DFT results

According to DFT-PBEsol, a neutral C vacancy defect (VC) in HfZrC2 in R-3m (supercell of 28 atoms) has a mean outward shift of the defect site's first shell of neighbours of 0.081 Å and a largest shift of a host atom of 0.084 Å.